First-principles data

Within scalar-relativistic PBE0, a neutral Zn atom interacting with a neutral Re atom in vacuum (lowest-energy state found, zero impact parameter, as a function of c.m. collision energy) (remark: not checked against measurements; lacks spin-orbit coupling, which matters here) is found to have a closest-approach distance at 1 eV of 2.169 Å, a closest-approach distance at 3 eV of 1.936 Å, a closest-approach distance at 10 eV of 1.651 Å, a closest-approach distance at 30 eV of 1.387 Å and a closest-approach distance at 100 eV of 1.107 Å.
a neutral Fe atom interacting with a neutral Au atom in vacuum (lowest-energy state found, zero impact parameter, as a function of c.m. collision energy) was studied in scalar-relativistic ωB97M-V (remark: not checked against measurements), where its closest-approach distance at 1000 eV equals 0.652 Å and its closest-approach distance at 3000 eV equals 0.4741 Å.
a neutral S atom interacting with a neutral Re atom in vacuum (lowest-energy state found, zero impact parameter, as a function of c.m. collision energy) was studied in scalar-relativistic CCSD(T) (remark: not checked against measurements), where its closest-approach distance at 300 eV equals 0.819 Å, its closest-approach distance at 1000 eV equals 0.583 Å and its closest-approach distance at 3000 eV equals 0.4121 Å.
Within scalar-relativistic Hartree-Fock, a neutral Nb atom interacting with a neutral Hf atom in vacuum (lowest-energy state found, zero impact parameter, as a function of c.m. collision energy) (remark: not checked against measurements; lacks spin-orbit coupling, which matters here) is found to have a closest-approach distance at 3 eV of 1.937 Å, a closest-approach distance at 10 eV of 1.664 Å, a closest-approach distance at 30 eV of 1.433 Å and a closest-approach distance at 100 eV of 1.168 Å.
Within scalar-relativistic ωB97M-V, a neutral Ru atom interacting with a neutral Cd atom in vacuum (lowest-energy state found, zero impact parameter, as a function of c.m. collision energy) (remark: not checked against measurements) is found to have a closest-approach distance at 1 eV of 2.148 Å, a closest-approach distance at 3 eV of 1.982 Å, a closest-approach distance at 10 eV of 1.742 Å, a closest-approach distance at 30 eV of 1.480 Å, a closest-approach distance at 100 eV of 1.190 Å and a closest-approach distance at 300 eV of 0.934 Å.
Within scalar-relativistic ωB97M-V, a neutral Co atom interacting with a neutral Tc atom in vacuum (lowest-energy state found, zero impact parameter, as a function of c.m. collision energy) (remark: not checked against measurements) is found to have a closest-approach distance at 1 eV of 1.781 Å, a closest-approach distance at 3 eV of 1.640 Å, a closest-approach distance at 10 eV of 1.423 Å, a closest-approach distance at 30 eV of 1.230 Å, a closest-approach distance at 100 eV of 1.006 Å and a closest-approach distance at 300 eV of 0.800 Å.
Within scalar-relativistic LDA, an isolated pair of neutral Kr and Ba atoms (lowest electronic state found, head-on collision, by centre-of-mass energy) (remark: not checked against measurements) is found to have a closest-approach distance at 1 eV of 2.577 Å, a closest-approach distance at 3 eV of 2.292 Å, a closest-approach distance at 10 eV of 1.953 Å, a closest-approach distance at 30 eV of 1.628 Å, a closest-approach distance at 100 eV of 1.267 Å and a closest-approach distance at 300 eV of 0.959 Å.
Within scalar-relativistic CCSD(T), an isolated pair of neutral K and Mn atoms (lowest electronic state found, head-on collision, by centre-of-mass energy) (remark: not checked against measurements) is found to have a closest-approach distance at 3000 eV of 0.3262 Å.
Within scalar-relativistic LDA, a neutral Fe atom interacting with a neutral Y atom in vacuum (lowest-energy state found, zero impact parameter, as a function of c.m. collision energy) (remark: not checked against measurements) is found to have a closest-approach distance at 1 eV of 1.500 Å, a closest-approach distance at 3 eV of 1.454 Å, a closest-approach distance at 10 eV of 1.350 Å, a closest-approach distance at 30 eV of 1.199 Å, a closest-approach distance at 100 eV of 0.989 Å and a closest-approach distance at 300 eV of 0.794 Å.
a neutral He atom interacting with a neutral Zr atom in vacuum (lowest-energy state found, zero impact parameter, as a function of c.m. collision energy) was studied in scalar-relativistic MP2 (remark: not checked against measurements), where its closest-approach distance at 1 eV equals 1.733 Å, its closest-approach distance at 3 eV equals 1.449 Å, its closest-approach distance at 10 eV equals 1.175 Å, its closest-approach distance at 30 eV equals 0.912 Å, its closest-approach distance at 100 eV equals 0.642 Å and its closest-approach distance at 300 eV equals 0.441 Å.
Within scalar-relativistic r²SCAN, a neutral K atom interacting with a neutral Rb atom in vacuum (lowest-energy state found, zero impact parameter, as a function of c.m. collision energy) (remark: not checked against measurements) is found to have a closest-approach distance at 1000 eV of 0.545 Å and a closest-approach distance at 3000 eV of 0.3734 Å.
Within scalar-relativistic Hartree-Fock, a neutral Y atom interacting with a neutral Sb atom in vacuum (lowest-energy state found, zero impact parameter, as a function of c.m. collision energy) (remark: not checked against measurements) is found to have a closest-approach distance at 1000 eV of 0.701 Å and a closest-approach distance at 3000 eV of 0.4935 Å.
a neutral P atom interacting with a neutral I atom in vacuum (lowest-energy state found, zero impact parameter, as a function of c.m. collision energy) was studied in scalar-relativistic Hartree-Fock (remark: not checked against measurements), where its closest-approach distance at 1 eV equals 1.988 Å, its closest-approach distance at 3 eV equals 1.871 Å, its closest-approach distance at 10 eV equals 1.667 Å, its closest-approach distance at 30 eV equals 1.424 Å, its closest-approach distance at 100 eV equals 1.107 Å and its closest-approach distance at 300 eV equals 0.824 Å.
a neutral I atom interacting with a neutral Au atom in vacuum (lowest-energy state found, zero impact parameter, as a function of c.m. collision energy) was studied in scalar-relativistic ωB97M-V (remark: not checked against measurements), where its closest-approach distance at 1 eV equals 1.998 Å, its closest-approach distance at 3 eV equals 1.915 Å, its closest-approach distance at 10 eV equals 1.752 Å, its closest-approach distance at 30 eV equals 1.541 Å, its closest-approach distance at 100 eV equals 1.276 Å and its closest-approach distance at 300 eV equals 1.033 Å.
an isolated pair of neutral Sr and La atoms (lowest electronic state found, head-on collision, by centre-of-mass energy) was studied in scalar-relativistic PBE0 (remark: not checked against measurements), where its closest-approach distance at 1 eV equals 2.468 Å, its closest-approach distance at 3 eV equals 2.210 Å, its closest-approach distance at 10 eV equals 1.901 Å, its closest-approach distance at 30 eV equals 1.601 Å, its closest-approach distance at 100 eV equals 1.265 Å and its closest-approach distance at 300 eV equals 0.970 Å.
Within scalar-relativistic CCSD(T), a neutral Kr atom interacting with a neutral Mo atom in vacuum (lowest-energy state found, zero impact parameter, as a function of c.m. collision energy) (remark: not checked against measurements) is found to have a closest-approach distance at 1 eV of 2.432 Å, a closest-approach distance at 10 eV of 1.760 Å, a closest-approach distance at 30 eV of 1.472 Å, a closest-approach distance at 100 eV of 1.163 Å, a closest-approach distance at 300 eV of 0.901 Å and a closest-approach distance at 1000 eV of 0.640 Å.